DFT results

## Pd₂TiSi (Cmcm)
r2SCAN results
N(E_F): 0.76 per eV per atom